GGA-PBEsol gives a film, in (111) orientation, of Fe (≈12 Å thick, Fe → V substitution at the outermost Fe sites) (remark: doubtful) an electronic density of states near the Fermi level (within about 0.2 eV) of 0.931 states/eV per atom, a spin polarization ratio near the Fermi energy of 12.46 % and a maximum site-projected spin moment of 2.305 μB.